First-principles data

## TiMoReS6 (space group Cm), +2.4% [100] uniaxial strain
r2SCAN+D3(BJ) results
lattice constant a: 15.62 angstrom
unit-cell edge length b: 3.190 angstrom
c: 7.029 angstrom
theoretical density: 5.329 g/cc
mean nearest-neighbour distance: 2.387 angstrom
shortest Mo–neighbor distance in the first coordination shell: 2.394 angstrom

## Na3MnO4 (space group I-42m)
TM results
remark: doubtful: it includes the strain energy of another functional's geometry
formation energy from the elements: -1.69 eV/atom